formula	case	theory	remark	ε(+2/+1) − E_VBM, Al₀.₂₅Ga₀.₇₅N [eV]	thermodynamic transition level (+2/+1), energy below the conduction band edge of Al₀.₂₅Ga₀.₇₅N [eV]	(+2/+1) charge transition level above the a-Al₂O₃ VBM [eV]	E_CBM(a-Al₂O₃) − ε(+2/+1) [eV]
an O vacancy near the interface of Al2O3 on Al0.25Ga0.75N(0001)	1.7 Å into the amorphous Al2O3 from interface 2, the N face, (000-1), of Al0.25Ga0.75N against Al2O3, at a site bonded to 3 Al	HSE06 hybrid DFT	one site in one model; a metastable level; a lower structure may be missing; this method missed its lab check	2.95	0.77	3.84	1.60